DFT results

[r2SCAN] NaNp2F8 [P-1, no. 2]: Js = 0.53 T, spin polarization at EF = 100 %